Compound; System; Functional; Remark; log₁₀ of the first-order rate constant for reaction from the adsorbed state, in s⁻¹, at 300 °C; log₁₀ of the first-order rate constant for reaction from the adsorbed state, in s⁻¹, at 400 °C
α-cristobalite SiO2(101) with 4.9 single silanols per nm²; "reaction O-Co(MeCp)* + H2O → O-Co(OH)* + MeCpH (co-reactant's ligand exchange; following O-H* + Co(MeCp)2 → O-Co(MeCp)* + MeCpH; the grafted Co is bonded to one O and one OH of the surface), 1.63 nm² cell"; transition-state theory on r2SCAN+rVV10; "this method missed its lab check on barriers; a higher saddle may lie on the way; a spin crossing wasn't calculated; the products lie above the transition state; the reference surface relaxed to a lower form"; 3.9; 5.3